Calculated properties

formula  functional  separation of the n-type and p-type Fermi-level pinning energies [eV]
pyrochlore Pt2In2O7  derived from HSE06, and from the study of doping limits (r²SCAN, against HSE06's band edges)  3.31